{"compound": "SiGeN2O", "space_group": "Cc", "method": "B3LYP", "remark": "doubtful: it includes the strain energy of another functional's geometry", "excess enthalpy over a mechanical mixture of Imm2 Ge2N2O and Imm2 Si2N2O [meV per atom]": 6.210}